Task: estimate the DFT-PBE result for SnSiO4 [I41/amd].
Answer: calculated smallest direct gap 1.999 eV

Q: What does DFT-PBE give for a carbon-on-nitrogen substitution (next to 2 Nb and 4 Ti) in Ti<sub>4</sub>NbN<sub>5</sub> [No. 12] (1/15 substitution)?
A: The DOS near E<sub>F</sub> (about ±0.4 eV) is 0.411 states/eV per atom.

Task: estimate the DFT-PBEsol result for Co<sub>3</sub>Pt<sub>2</sub>Cu<sub>3</sub>Al<sub>8</sub> [No. 25].
Answer: DOS near E<sub>F</sub> (about ±0.4 eV) 0.383 states/eV per atom, spin polarization P close to the Fermi level 1.45 % and maximum local spin moment 0.552 μ_B

Task: estimate the DFT-r2SCAN result for a neutral missing titanium atom in TiTaSi<sub>4</sub> [No. 22] (relative to the pure elements, supercell of 36 atoms).
Answer: formation enthalpy 4.01 eV

Task: estimate the r2SCAN+rVV10 result for a sheet of PdTaNbS6 [Cm] (1 layer).
Answer: DOS near E<sub>F</sub> (about ±0.2 eV) 0.130 states/eV per atom

Task: estimate the DFT-PBE result for a Rb<sub>2</sub>SbCl<sub>6</sub>(111) slab [No. 225] (17.5 Å slab) (remark: doubtful: it includes the strain energy of another functional's geometry).
Answer: surface energy per unit area 0.03 J/m^2

Q: What does SevenNet-l3i5 (machine-learned potential) give for MnFe<sub>3</sub> [No. 65]?
A: The atomic volume is 11.3 Å3/atom.

Q: What does DFT-PBEsol give for the (010) surface of HfSiO4 [Cmmm] (13.0 Å film)?
A: The surface energy per unit area is 1.27 J/m^2.

Task: estimate the DFT-PBEsol result for Rb<sub>4</sub>SnS<sub>4</sub> [No. 215].
Answer: lattice constant a 6.674 angstrom, density 3.290 g/cm³, ⟨d<sub>NN</sub>⟩ 2.816 angstrom and Sn–neighbour distance averaged over the 4 closest atoms 2.412 angstrom

Task: estimate the DFT-PBEsol result for a CoCu<sub>4</sub>(100) slab [No. 12] (3.7 Å slab).
Answer: surface energy per unit area 2.02 J/m^2

Q: What does PBEsol+D3 give for a sheet of ordered In<sub>0.5</sub>Ga<sub>0.5</sub>S<sub>0.5</sub>Se<sub>0.5</sub>?
A: The E<sub>vac</sub> − E<sub>CBM</sub> is 4.53 eV.

Task: estimate the DFT-PBE result for the (100) surface of CoCuAl2 [Pmn21] (4.1 Å film).
Answer: work function 4.57 eV

Task: estimate the DFT-PBE result for an ordered Si<sub>0.5</sub>Ge<sub>0.5</sub>(001) slab [No. 15] (film thickness: 5.6 Å, termination: H).
Answer: ionization potential 5.28 eV

Task: estimate the DFT-PBEsol result for an aluminum-on-germanium substitution (site 2 of 2) in GeSi<sub>2</sub>N<sub>4</sub> [No. 6] (1/4 substitution).
Answer: substitution energy -0.94 eV

Task: estimate the PBE+D3 result for a sheet of SnSSe [No. 8] (1 layer thick) (remark: doubtful).
Answer: ionization potential 6.14 eV

Task: estimate the DFT-PBE result for VCoSi [F-43m] (remark: doubtful).
Answer: average ε<sub>∞</sub> 28.26

Q: What does DFT-PBEsol give for a bismuth-on-tin substitution (site 1 of 2) in Si<sub>3</sub>GeSn<sub>2</sub> [No. 156] (Bi doping level: 25%)?
A: The DOS near E<sub>F</sub> (about ±0.4 eV) is 0.254 states/eV per atom.

Q: What does revPBE give for a (001) film of Ba2IrO4 (about 13 Å thick (on the ordered crystal's own axes), with Pb for the outermost Ba)?
A: The work function is 3.29 eV.

Task: estimate the EAM (force field) result for AgCuAl<sub>2</sub> [No. 99].
Answer: atomic volume 15.6 Å3/atom

Q: What does DFT-PBEsol give for a (10-10) film of Mg<sub>2</sub>PtSi (about 7 Å thick, orientation given in the ordered crystal's axes, with cadmium in place of the outermost magnesium)?
A: The work function is 4.26 eV.

Task: estimate the DFT-PBE result for AgAu [No. 123].
Answer: aggregate shear-wave velocity V<sub>S</sub> 1.391 km s⁻¹, Debye temperature Θ<sub>D</sub> from the average sound velocity 179.3 K and Γ-point frequency of the computational cell's topmost phonon branch 161.0 cm-1

Task: estimate the DFT-PBEsol result for SnZn<sub>4</sub>O<sub>5</sub> [No. 82].
Answer: atomic volume 13.0 Å3/atom

Task: estimate the EAM (force field) result for Ti2CoCu [P21/m].
Answer: G<sub>VRH</sub> 33.07 GPa and modulus of elasticity (Hill average) 90.72 GPa

Task: estimate the r2SCAN+rVV10 result for a sheet of CdCl<sub>2</sub> [No. 166] (2L).
Answer: cleavage energy E<sub>cl</sub> 0.21 J/m^2